At the transition-state theory on r2SCAN+rVV10 (no better than guessing on published processes) level, the initial uptake of bis(ethylbenzene)molybdenum with no inhibitor on bare Mo(110) versus amorphous SiO2 with 4.1 Si-CH3 per nm² (precursor partial pressure 10 Pa) (remark: this method missed its lab check on sticking probabilities; first steps on ideal surfaces, not a film's selectivity; one patch of a glass that a learned potential made; the slab may have a lower form; this approach missed its lab check on selectivity; uptake on Mo(110) may be too high; uptake on methylated SiO2 is rough) shows a log10 of the uptake rate on Mo(110) over that on methylated SiO2 (150 °C) of 26.2, a log10 of the uptake rate on Mo(110) over that on methylated SiO2 (250 °C) of 21.0 and a log10 of the uptake rate on Mo(110) over that on methylated SiO2 (350 °C) of 17.5.